DFT results

monoclinic Li₃BaHoO₄ (Pc) by r2SCAN (remark: 4f moments left out) -> net magnetic moment μ 0.00 μ_B/atom
monoclinic Cs₈CrO₅(N₃)₃F (C2) by r2SCAN -> density 3.68 g cm⁻³, E_compound − E_competing phases 20 meV per atom, cohesive energy Ec 3.89 eV/atom
TlGeSe3 (Pbca) by r2SCAN -> calculated bandgap 1.25 eV
monoclinic OsTcTe₄ (P2₁/c) by r2SCAN -> volume 22.9 Å3/atom
LaYIn4 (Pmma) by r2SCAN (remark: the magnetic order is undecided) -> net magnetic moment μ 0.06 μ_B/atom
monoclinic AuAl₂TiS₅ (C2/m) by r2SCAN+rVV10 -> calculated bandgap 0.00 eV
orthorhombic Sr₂IrO₅ (Pnma), (1 0 1) surface plane by r2SCAN -> γ_surf 0.70 J/m^2
hexagonal Zr₂(CN₂)N₂ (P6₃/mmc) by r2SCAN -> volume 12.6 Å3/atom
rhombohedral CsInSiO₄ (R3) by r2SCANh -> calculated bandgap 4.70 eV
monoclinic Co₃Ag₃Sb₄ (Pm) by r2SCAN+rVV10 -> E_f 0.03 eV/atom
monoclinic Tm₄ScOsTe₄ (Cm) by r2SCAN+rVV10 -> density 8.60 g cm⁻³, E_compound − E_competing phases 50 meV per atom, D(EF) 0.25 per eV per atom
Mo3Ge2 (P63/mmc) by r2SCAN -> volume 15.7 Å3/atom
corundum-type gallium(III) oxide by AFQMC on cohesion (against r2SCAN) -> cohesive energy correction ΔE_coh from AFQMC 0.04 eV/atom
orthorhombic NiSnTe₃ (Pnma) by r2SCAN+rVV10 -> density 7.13 g cm⁻³, E_compound − E_competing phases 82 meV per atom, cohesive energy Ec 3.36 eV/atom, D(EF) 0.50 per eV per atom
orthorhombic Mn₃AlAs₃ (C222₁) by r2SCAN+rVV10 -> density 4.76 g cm⁻³, E_compound − E_competing phases 23 meV per atom, cohesive energy Ec 3.77 eV/atom
Pd7H5 (Immm) by r2SCAN -> volume 9.7 Å3/atom
Mo7C2 (P-3m1) by r2SCAN -> E_f 0.15 eV/atom
cubic magnesium selenide (P4̄3m) by r2SCAN -> density 2.96 g cm⁻³, E_compound − E_competing phases 153 meV per atom, cohesive energy Ec 3.44 eV/atom [experiment: MgSe (cubic): density 4.2 g/cm³; MgSe (phase not stated): cohesive energy 662 kJ/mol, or 3.43 eV per atom (heats of formation)]
orthorhombic FeGa₂N₃ (Cmc2₁) by r2SCAN -> shear modulus 90 GPa, Young's modulus of elasticity 233 GPa
monoclinic Sb₂SiSe₅ (C2/m) by r2SCAN+rVV10 -> E_f -0.34 eV/atom
triclinic YPd₄Au₇ (P1̄), (0 1 2̄) surface plane by r2SCAN -> γ_surf 1.07 J/m^2
hexagonal FeCuGa (P6₃/mmc), (0001) surface plane by r2SCAN -> electron work function 4.08 eV
triclinic AlRuO₃ (P1̄), nonmagnetic calculation by r2SCAN -> density 6.10 g cm⁻³, cohesive energy Ec 5.71 eV/atom
trigonal BaRuI₆ (P3̄1m) by r2SCAN -> E_f -0.74 eV/atom
rhombohedral Mn₄Ga₃Ge (R3) by r2SCAN -> volume 14.7 Å3/atom
triclinic Li₂CoFeAlS₅ (P1) by r2SCAN -> bulk elastic modulus 52 GPa
needle-like strontium hafnium selenide (Pnma) by r2SCANh -> E_f -1.92 eV/atom
orthorhombic chromium antimony trisulfide (Pnma) by a test of r2SCAN's magnetic order (no splitting calculated) -> average altermagnetic spin splitting (HSE06) 0.000 eV
monoclinic CoSnF₄ (P2₁/c) by r2SCAN+U+rVV10 -> highest magnetic moment on any atom 2.63 μ_B, magnetic polarization J 0.00 T, min(E_non-FM) − EFM -12 meV per magnetic atom
monoclinic Al₄SiC₂ (P2₁/c) by r2SCAN -> net magnetic moment μ 0.00 μ_B/atom
orthorhombic Ca₂Mn₂P₃H (Cmcm) by HSE06 -> calculated Eg (direct) 2.24 eV
trigonal Co₁₅Ni₂Pd (P3̄1m), double counting: fixed, bands: r2scan, kelvin: 600 by r2SCAN+DMFT at 600 K with a fixed double counting, paramagnetic -> DMFT-calculated electronic gap of the paramagnet 0.0 eV, maximum persistent local moment μ_loc (one Cartesian component, paramagnetic DMFT) 0.78 μ_B, largest instantaneous local magnetic moment along one axis from DMFT 1.59 μ_B